First-principles data

r²SCAN+rVV10 shifted to the HSE06 gap predicts that C19H17ClO [P21] has a refractive index along the b axis at 589 nm of 1.83, a refractive index at 589 nm in a direction 10° from the a axis of 1.85 and a refractive index at 589 nm for light polarized nearly perpendicular to the ab plane of 1.96. r²SCAN+U predicts that Cl6K2LiNi [R-3m] has a number of 3p electrons per potassium atom in filled states of 6.0, a band center ε_3p − E_F of occupied K states of -11.78 eV, a number of 3d electrons per nickel atom in filled states of 8.2, a band center ε_3d − E_F of occupied Ni states of -3.37 eV, a number of 3p electrons per chlorine atom in filled states of 5.6 and a band center ε_3p − E_F of occupied Cl states of -1.68 eV.